Crystal  Functional  Remark  Result
the Σ21 (111) twist grain boundary in diamond-cubic Ge  r2SCAN meta-GGA  -  largest interstitial void radius, measured to the nearest nucleus 2.79 Å
(325̄2) twin boundary in hcp Ru  r2SCAN meta-GGA  -  largest interstitial void radius, measured to the nearest nucleus 2.14 Å
asymmetric 90° grain boundary (1 0 0)/(0 1 0) in δ-Ni2Si  r2SCAN meta-GGA  -  largest interstitial void radius (void center to nearest nucleus) 1.96 Å
(314̄1) twin boundary of TiB₂ in its AlB₂-type structure  r2SCAN meta-GGA  -  largest interstitial void radius, measured to the nearest nucleus 1.98 Å
Lu-rich antiphase boundary on (1 0 0) with displacement vector 1/2[1 -1 0] in L12 Al3Lu  r2SCAN meta-GGA  -  largest interstitial void radius (void center to nearest nucleus) 2.10 Å
symmetric Σ = 67 (972) [1̄11] tilt boundary in fcc rhodium  r2SCAN meta-GGA  -  largest interstitial void radius, measured to the nearest nucleus 2.17 Å
(307)[010] symmetric tilt GB in C11b-structured WSi₂  r2SCAN meta-GGA  -  largest interstitial void radius, measured to the nearest nucleus 2.10 Å
Σ73 (661)[1-10] symmetric tilt grain boundary in fcc Al  r2SCAN meta-GGA  -  largest interstitial void radius, measured to the nearest nucleus 2.22 Å
a fault with a vector of about [0.32 -0.5 0.18], which began as the Al-rich antiphase boundary on (1 0 1) with displacement vector 1/2[1 -1 0] in L12 Al3Sc  r2SCAN meta-GGA  it slid to another displacement vector as it relaxed  largest interstitial void radius (void center to nearest nucleus) 2.04 Å
Σ7 (321)[-111] symmetric tilt grain boundary in CsCl-type IrAl  r2SCAN meta-GGA  -  largest interstitial void radius, measured to the nearest nucleus 2.14 Å
the asymmetric 80° grain boundary (1 0 1)/(1 -1 0) in MnP-type NiSi  r2SCAN meta-GGA  -  largest interstitial void radius (void center to nearest nucleus) 2.20 Å
the (31-43) twin boundary in hcp Re  r2SCAN meta-GGA  -  largest interstitial void radius, measured to the nearest nucleus 2.03 Å
the asymmetric 44.4° grain boundary (1 -11 5)/(-1 -1 1) (Σ21) in fluorite PtAl2  r2SCAN meta-GGA  -  largest interstitial void radius (void center to nearest nucleus) 2.55 Å
Σ13 (510)[001] symmetric tilt grain boundary in diamond-cubic Si  r2SCAN meta-GGA  a lower structure may exist  largest interstitial void radius, measured to the nearest nucleus 2.68 Å
Σ83 (735)[11-2] symmetric tilt grain boundary in rock-salt TiN  r2SCAN meta-GGA  -  largest interstitial void radius, measured to the nearest nucleus 2.04 Å
the Σ77 (8-23)[11-2] symmetric tilt grain boundary in fcc Cu  r2SCAN meta-GGA  -  largest interstitial void radius, measured to the nearest nucleus 2.01 Å